DFT (r2SCAN) run on germanium (Ge), complex formed by an As substitutional and an interstitial F atom (As_Ge–F_i), C_3v configuration in the 0 charge state, lattice constants fixed at measured values (remark: the cell may be too small) finished: smallest bond length r(F–Ge) at the defect centre (64-site cell, one-point Brillouin-zone sampling) = 1.999 Å, total spin magnetic moment = 0 Bohr magnetons